{"compound": "hexagonal CoFe (11-20) surface", "space_group": "P-6m2", "system": "film thickness 4.8 Å", "method": "PBE", "remark": "doubtful", "maximum spin magnetic moment on a single atom [μ_B]": 2.820}
{"compound": "stishovite (silica)", "system": "(110) surface plane, film thickness 8.8 Å", "method": "non-SCC DFTB (tight binding)", "surface formation energy [J/m2]": 0.7, "measured": "SiO2 (amorphous): mean surface energy = 0.27 J/m² (surface enthalpy)"}
{"compound": "orthorhombic WMoO6", "space_group": "Pmc2_1", "method": "rev-vdW-DF2", "volume per atom [Å^3/atom]": 13}
{"compound": "L21 ScCu2In", "method": "PBE", "a [Å]": 6.430, "density ρ [g/cm³]": 7.169, "nearest-neighbor distance averaged over all atoms [Å]": 2.784, "minimum nearest-neighbour distance [Å]": 2.784, "measured": "a = 6.362 Å (MnCu2Al type)"}